* CsKSiF2Br2Cl2 in F222: HSE average bond length from K to its 12 closest atoms 3.631 angstrom